[r²SCAN+rVV10] polar orthorhombic (Pca21) Hf0.5Zr0.5O2 with La on 6.25% of the cation sites and F on 3.12% of the anion sites, stress-free, one quasi-random Hf15Zr15La2O62F2 cell, uniform polarization reversal with the polar and spacer layers swapping roles (remark: not checked against measurements): energy of the reversed state relative to the start, with the dopants left in place = 31.7 meV per formula unit, spontaneous polarization (half the charge switched along c) = 48.9 μC/cm²
[DFT (r2SCAN)] polar orthorhombic HfO2 (space group 29) with cation-site Gd at 6.25% and compensating O vacancies on 1.56% of the O sublattice, stress-free, one quasi-random Hf30Gd2O63 cell, uniform polarization reversal with the polar and spacer layers swapping roles (remark: not checked against measurements): energy of the reversed state relative to the start, with the dopants left in place = 17.9 meV per formula unit, spontaneous polarization (half the charge switched along c) = 46.7 μC/cm²
[r²SCAN+rVV10] HfO2 (polar orthorhombic, No. 29) doped with Lu and Nb on 3.12% and 3.12% of the cation sites respectively, stress-free, one quasi-random Hf30LuNbO64 cell, uniform polarization reversal with the polar and spacer layers swapping roles (remark: not checked against measurements): energy of the reversed state relative to the start, with the dopants left in place = 0.3 meV per formula unit, spontaneous polarization (half the charge switched along c) = 53.9 μC/cm²
[DFT (r2SCAN)] polar orthorhombic ZrO2 (space group 29) with cation-site Mg at 3.12% and compensating O vacancies on 1.56% of the O sublattice, (001) film at +1% biaxial strain, one quasi-random Zr31MgO63 cell, uniform polarization reversal with the polar and spacer layers swapping roles (remark: not checked against measurements): energy of the reversed state relative to the start, with the dopants left in place = 15.0 meV per formula unit, spontaneous polarization (half the charge switched along c) = 43.4 μC/cm²
[DFT (r2SCAN)] polar orthorhombic (Pca21) Hf0.25Zr0.75O2 with Ge on 6.25% of the cation sites, stress-free, one quasi-random Zr23Hf7Ge2O64 cell, uniform polarization reversal with the polar and spacer layers swapping roles (remark: not checked against measurements): energy of the reversed state relative to the start, with the dopants left in place = 0.5 meV per formula unit, spontaneous polarization (half the charge switched along c) = 40.7 μC/cm²
[r²SCAN+rVV10] polar orthorhombic (space group No. 29) HfO2 with Sn on 6.25% of cation sites and uncompensated V_O on 3.12% of the O sublattice, stress-free, one quasi-random Hf30Sn2O62 cell, uniform polarization reversal with the polar and spacer layers swapping roles (remark: not checked against measurements): energy of the reversed state relative to the start, with the dopants left in place = 43.0 meV per formula unit, spontaneous polarization (half the charge switched along c) = 49.0 μC/cm²
[DFT (PBEsol)] polar orthorhombic (Pca21) Hf0.5Zr0.5O2 with Ga on 3.12% of the cation sites, Sc on 3.12% of the cation sites and compensating vacancies on 1.56% of the O sites, stress-free, one quasi-random Hf15Zr15GaScO63 cell, uniform polarization reversal with the polar and spacer layers swapping roles (remark: not checked against measurements): energy of the reversed state relative to the start, with the dopants left in place = 19.6 meV per formula unit, spontaneous polarization (half the charge switched along c) = 49.0 μC/cm²
[DFT (PBEsol)] polar orthorhombic (Pca21) HfO2 with Ce on 6.25% of the cation sites, with the dopants filling adjacent cation planes in turn, normal to the polar phase's c axis, stress-free, Hf30Ce2O64 cell, uniform polarization reversal with the polar and spacer layers swapping roles (remark: not checked against measurements): energy of the reversed state relative to the start, with the dopants left in place = -0.8 meV per formula unit, spontaneous polarization (half the charge switched along c) = 51.7 μC/cm²
[DFT (r2SCAN)] Hf0.5Zr0.5O2 (Pca2₁) doped with Si at 6.25% of the cation sublattice, (111) film at 0% biaxial strain, one quasi-random Hf15Zr15Si2O64 cell, uniform polarization reversal with the polar and spacer layers swapping roles (remark: not checked against measurements): energy of the reversed state relative to the start, with the dopants left in place = -1.9 meV per formula unit, spontaneous polarization (half the charge switched along c) = 38.9 μC/cm²
[r²SCAN+rVV10] polar orthorhombic ZrO2 (space group 29) with cation-site Sc at 6.25% and compensating O vacancies on 1.56% of the O sublattice, (111) film at -3% biaxial strain, one quasi-random Zr30Sc2O63 cell, uniform polarization reversal through the tetragonal structure (remark: not checked against measurements): energy of the reversed state relative to the start, with the dopants left in place = -2.4 meV per formula unit, spontaneous polarization (half the charge switched along c) = 52.9 μC/cm², spontaneous polarization (normal to the film) = 31.9 μC/cm²
[DFT-LDA] polar orthorhombic (Pca21) ZrO2 with Ga on 3.12% of the cation sites and Nb on 3.12% of the cation sites, stress-free, one quasi-random Zr30GaNbO64 cell, uniform polarization reversal with the polar and spacer layers swapping roles (remark: not checked against measurements): energy of the reversed state relative to the start, with the dopants left in place = -1.0 meV per formula unit, spontaneous polarization (half the charge switched along c) = 54.5 μC/cm²
[DFT (PBEsol)] polar orthorhombic (Pca21) HfO2 with Y on 3.12% of the cation sites and Ta on 3.12% of the cation sites, stress-free, one quasi-random Hf30YTaO64 cell, uniform polarization reversal with the polar and spacer layers swapping roles (remark: not checked against measurements): energy of the reversed state relative to the start, with the dopants left in place = 0.1 meV per formula unit, spontaneous polarization (half the charge switched along c) = 54.1 μC/cm²
[DFT (r2SCAN)] polar orthorhombic Hf0.5Zr0.5O2 (space group 29) with cation-site Be at 3.12% and compensating O vacancies on 1.56% of the O sublattice, stress-free, one quasi-random Zr16Hf15BeO63 cell, uniform polarization reversal with the polar and spacer layers swapping roles (remark: not checked against measurements): energy of the reversed state relative to the start, with the dopants left in place = 4.3 meV per formula unit, spontaneous polarization (half the charge switched along c) = 45.5 μC/cm²
[DFT-LDA] gadolinium- and cerium-doped Pca2_1 HfO2 with the two dopants on 6.25% and 3.12% of the cation sites respectively and 1.56% of the O sites vacant for charge compensation, stress-free, one quasi-random Hf29Gd2CeO63 cell, uniform polarization reversal with the polar and spacer layers swapping roles (remark: not checked against measurements): energy of the reversed state relative to the start, with the dopants left in place = 24.6 meV per formula unit, spontaneous polarization (half the charge switched along c) = 48.7 μC/cm²
[DFT-LDA] polar orthorhombic ZrO2 (space group 29) with cation-site Sr at 3.12% and compensating O vacancies on 1.56% of the O sublattice, (001) film at -2% biaxial strain, one quasi-random Zr31SrO63 cell, uniform polarization reversal with oxygen crossing the cation planes, through Pbcm (remark: not checked against measurements): energy of the reversed state relative to the start, with the dopants left in place = -0.2 meV per formula unit, spontaneous polarization (half the charge switched along c) = 64.2 μC/cm²
[DFT (PBEsol)] Hf0.5Zr0.5O2 (Pca2₁) doped with Ti at 6.25% of the cation sublattice, (111) film at +2% biaxial strain, one quasi-random Hf15Zr15Ti2O64 cell, uniform polarization reversal with the polar and spacer layers swapping roles (remark: not checked against measurements): energy of the reversed state relative to the start, with the dopants left in place = 0.0 meV per formula unit, spontaneous polarization (half the charge switched along c) = 45.7 μC/cm²